Simulation summary

Zr6CoSi2 (space group P31m)
functional: DFT-r2SCAN
density of states N(E) averaged over approximately EF ± 0.4 eV: 0.999 states/eV per atom